Computed values

ZnSiP2 (P3m1), (11-20) face, film 9.5 angstroms in thickness by DFT (PBE) → VBM depth below vacuum 4.93 eV
WSSe (P-3m1), free-standing 2D crystal, N = 4 layers by RPBE → VBM depth below vacuum 5.10 eV
ZnGaPS (R3m), (11-20) face, film 3.8 angstroms in thickness by HSE06@PBE → VBM depth below vacuum 6.45 eV
HfSSe, free-standing 2D crystal by SCAN → VBM depth below vacuum 6.00 eV
SrFe2As2 (I4/mmm), (100) face, film 4.0 angstroms in thickness by DFT (PBE) (remark: doubtful) → VBM depth below vacuum 4.56 eV
BiSbTe3 (R3m), free-standing 2D crystal, N = 3 layers by vdW-DF-cx (remark: doubtful) → VBM depth below vacuum 4.81 eV
GeSnO4 (Cmmm), (010) surface, 6.6 Å film by DFT (PBE) → VBM depth below vacuum 7.68 eV
CsRbI2, (11-20) film, about 11 Å thick ({110} on the underlying cubic axes) by HSE06 hybrid DFT → VBM depth below vacuum 5.93 eV
Al5P4As (I-4), (100) face, film 4.4 angstroms in thickness by DFT-LDA → VBM depth below vacuum 5.42 eV
CdZnTe2 (Cm), (010) face, film 4.4 angstroms in thickness by r2SCAN meta-GGA → VBM depth below vacuum 5.60 eV
PbBrI (R3m), free-standing 2D crystal, 1L by DFT-LDA (remark: doubtful) → VBM depth below vacuum 6.75 eV
W3S5Te (Cm), sheet, 1 layer by HSE06@PBE (remark: doubtful) → VBM depth below vacuum 5.20 eV
As2Se3 (P21/c), sheet, 2 layers by PBE+D4 → VBM depth below vacuum 5.07 eV
SiH (P-3m1), free-standing 2D crystal, N = 2 layers by r2SCAN meta-GGA → VBM depth below vacuum 5.27 eV
BaAl2P2 (P6_3/mmc), (11-20) face, film 4.0 angstroms in thickness by DFT (PBE) → VBM depth below vacuum 3.18 eV
Ga3PSb2 (I-4m2), (100) surface, 8.5 Å film by PBEsol+D3 → VBM depth below vacuum 4.61 eV
SrPbCl4, thin film exposing the (11-20) face, ~8 Å thick ({110} of the parent cubic lattice), outermost Pb replaced by Ge by PBE0@PBE → VBM depth below vacuum 7.71 eV
Zn2SSe (P63mc), (10-10) surface, 13.4 Å film by PBE0@PBE → VBM depth below vacuum 6.61 eV
BNbO4 (I4_1/amd), (110) face, film 4.4 angstroms in thickness by DFT (PBE) → VBM depth below vacuum 7.83 eV
MgO, (110) face, film 4.5 angstroms in thickness by PBE+D3(BJ) → VBM depth below vacuum 4.45 eV; vs experiment: MgO (Fm-3m): ionisation energy = 6.7 eV (MIES)
HgZnSeTe (R3m), (11-20) face, film 8.5 angstroms in thickness by DFT-LDA → VBM depth below vacuum 5.41 eV
BN (F-43m), (110) face, film 5.1 angstroms in thickness by DFT-LDA → VBM depth below vacuum 6.72 eV
layered hexagonal AlN, (0001) face, film 18.8 angstroms in thickness by SCAN → VBM depth below vacuum 5.28 eV; vs experiment: AlN (P63mc): ionisation energy = 9.5 eV (air-exposed epitaxial film, unchanged after sputter and anneal, synchrotron ARUPS)
Ga5As4Sb (R3m), (11-20) face, film 8.1 angstroms in thickness by r2SCAN meta-GGA → VBM depth below vacuum 5.07 eV
Al2PAs (R3m), (11-20) face, film 7.9 angstroms in thickness by rev-vdW-DF2 → VBM depth below vacuum 5.77 eV
In2Ga3As5 (I-4m2), (100) face, film 8.2 angstroms in thickness by DFT (PBE) → VBM depth below vacuum 4.76 eV
BTaO4 (I41/amd), (110) surface, 13.2 Å film by DFT (PBE) → VBM depth below vacuum 8.00 eV
chalcopyrite AgGaSe2, (110) face, film 4.2 angstroms in thickness by r2SCAN meta-GGA → VBM depth below vacuum 6.25 eV
CuPt-type Ga2AsSb, (11-20) face, film 8.3 angstroms in thickness by DFT (PBEsol) → VBM depth below vacuum 4.73 eV
β-NaS (P6_3/mmc), (11-20) face, film 8.9 angstroms in thickness by DFT (PBEsol) → VBM depth below vacuum 3.98 eV
InAlAsSb (R3m), (11-20) surface, 6.5 Å film by DFT (PBE) → VBM depth below vacuum 4.92 eV
ilmenite-type MgSiO3, (11-20) face, film 4.7 angstroms in thickness by PBE+D3 → VBM depth below vacuum 6.68 eV